First-principles data

| Compound | Symmetry | System | Theory | Remark | Result |
|---|---|---|---|---|---|
| tetragonal ordered Hf0.4Ti0.6N | I4/mmm | nitrogen-site carbon (next to 1 Hf and 5 Ti), 1/25 substitution | r2SCAN | - | density of states within about 0.4 eV of the Fermi level 0.374 states/eV per atom |
| Ge2SbGaTe5 | P3m1 | As substituting for Te (next to 3 Ga), 5% As | rev-vdW-DF2 | - | density of states within about 0.4 eV of the Fermi level 0.337 states/eV per atom |
| B2 RuTi | Pm-3m | Zn substituting for Ti, 12.5% Zn | PBE | - | density of states within about 0.4 eV of the Fermi level 0.375 states/eV per atom |
| rhombohedral CPTiW | R3m | phosphorus-site oxygen, 1/7 substitution | r²SCAN+SOC | - | density of states within about 0.4 eV of the Fermi level 0.430 states/eV per atom |
| CaMnSi | P4/nmm | Al substituting for Si, 25% Al | rVV10 | - | density of states within about 0.4 eV of the Fermi level 0.765 states/eV per atom; spin polarisation near the Fermi level -26.20 %; net spin moment of the cell 7.943 μB; largest spin moment on one atom 1.998 μB |
| cubic niobium(II) oxide | Pm-3m | neutral hydrogen interstitial, 24-site supercell | PBE | - | density of states within about 0.4 eV of the Fermi level 0.381 states/eV per atom |
| monoclinic HfN5Ti2Zr2 | Cm | neutral titanium-on-zirconium antisite (site 2 of 2), 30-site supercell | PBEsol | - | density of states within about 0.4 eV of the Fermi level 0.387 states/eV per atom |
| trigonal ordered NbSe1.75Te0.25 | P3m1 | niobium-site tantalum (site 4 of 4), 1/12 substitution | PBE+D3(BJ) | doubtful | density of states within about 0.4 eV of the Fermi level 0.732 states/eV per atom |